At the AM05 level, ScRhCuSi2 [I-4m2] shows a D(E) averaged from about 0.2 eV below to about 0.2 eV above E$_{F}$ of 0.631 states/eV per atom.
At the SevenNet-0 (machine-learned potential) level, Ca2RuRhO6 [C2/m] shows a lowest Γ-point phonon frequency excluding acoustic modes (imaginary reported as negative) of 94.04 cm^-1.
According to TASK, the (001) facet of ScPdP [Pnma] (14.9 Å film) has a work function φ of 2.21 eV.
According to DFT (PBEsol), MgAs3P [Pc] has an enthalpy of formation of -0.20 eV atom⁻¹.
At the HSE06 hybrid DFT level, the (101) surface of Ba2Sr4Bi3O2 [I4/mmm] (14.9 Å film) shows a work function φ of 2.98 eV.
At the PBEsol+DMFT level, the (110) surface of TiTaFeCo [F-43m] (6.3 Å film) shows a largest persistent d-electron local moment in the paramagnet of 0.521 μB, a maximum equal-time d-shell moment of 1.798 μB and a quasiparticle mass enhancement factor m*/m$_{b}$ of 1.406.
At the r2SCAN+SOC level, the (11$\bar{2}$0) facet of SrLaCu$_{2}$Sb$_{2}$ [P$\bar{3}$m1] (6.6 Å film) (remark: doubtful: it includes the strain energy of another functional's geometry) shows a specific surface energy of 0.98 J/m^2.
According to HSE06 hybrid DFT, the (110) facet of CoPtCu [P4mm] (3.8 Å film) (remark: doubtful) has a work function φ of 4.94 eV.